Formula & Case & Functional & Remark & a-axis length [Å] & c lattice parameter [Å] \\
\hline
layered hexagonal (held flat) GaN with Gd on 16.7% of the cation sites & stress-free, one quasi-random Ga40Gd8N48 cell & r2SCAN+rVV10 & not checked against measurements & 3.423 & 4.801 \\